Within r2SCAN, monoclinic hafnium tin oxide HfSn3O8 [#10] is found to have a volume per atom of 12.2 Å^3/atom.

wurtzite ZnO [P63mc] was studied in TASK, where its excess of the minimum direct energy gap over E_g (DFT, TASK functional) equals 0.00 eV.